DFT results

DFT-PBEsol predicts that Ni2ZrGe2 (I4/mmm, No. 139) has a D(E) averaged from about 0.2 eV below to about 0.2 eV above EF of 0.628 states/eV per atom, a Hill-averaged shear modulus GH of 62.55 GPa, a polycrystalline Young's modulus (Hill) of 166.6 GPa, an elastic constant C11 of 226.4 GPa, an elastic constant C12 of 115.0 GPa and an elastic constant C13 of 140.5 GPa.